Computed values

## Sn3GeSi2 [I-4m2]
DFT (PBEsol) results
remark: doubtful: it relaxed to a cell whose proportions differ from the given one's by over 8%
volume per atom: 27.5 Å³/atom